Computed values

compound, symmetry, case, method, remark, smallest-magnitude principal component of the indium-115 hyperfine interaction [MHz], A(¹¹⁵In) principal value (second largest in magnitude) [MHz], largest-magnitude principal value of the ¹¹⁵In hyperfine tensor [MHz]
monoclinic InGaZnO4, "P2/m, #10", "N in an interstitial position (N_i), Ga and Zn ordered in rows, charge +2, spin 1/2, about Cs symmetry, nucleus: In with 6 O at 2.10 to 2.39 Å, 3.07 Å from the atom with the most spin, mean of 2 alike", HSE06, the isotropic part lacks core polarization, 46.8, 47.5, 56.6
bixbyite In2O3, Ia-3, "Ni on In's site, charge -1, spin 1, on the In site with 6 O at a mean 2.18 Å, about S6 symmetry, nucleus: In with 6 O at 2.11 to 2.25 Å, 3.81 Å from the atom with the most spin, mean of 6 alike", HSE06, the isotropic part lacks core polarization, 4.76, 5.23, 6.78